Q: What does DFT (r2SCAN) give for the germanium-magnesium pair (GeC–MgC) in diamond (C) (energetically preferred configuration in each charge state)?
A: The lowest principal value of the defect elastic dipole, q = +1, Fermi energy at the valence-band maximum (expansion positive) is 18.9 eV, the median eigenvalue of Pij for q = +1 and EF = Ev (positive = lattice expansion) is 64.2 eV and the highest elastic dipole principal value for the defect with charge +1, Fermi level at the top of the valence band (expansion positive) is 68.9 eV.

Task: estimate the hybrid DFT (HSE06) result for nickel incorporated on the boron sublattice (NiB) in Al7BN8 (Cm) (atomically ordered alloy) (remark: this method missed its lab check).
Answer: maximum stable charge state, q_max 0.00 e and lowest charge state that is stable -2 e